Simulation summary

| Formula | Symmetry | System | Theory | Remark | Total boron spin population [electrons] | Total nitrogen spin population [electrons] | Total oxygen spin population [electrons] |
|---|---|---|---|---|---|---|---|
| boron nitride (BN) | F-43m, no. 216 | O_N–V_B complex, charge state +1, total spin 3/2, approximate point group C3v | DD-PBE0 on HSE06 geometries | a state with opposed spins is lower; not HSE06's ground state | -0.03 | 2.97 | 0.06 |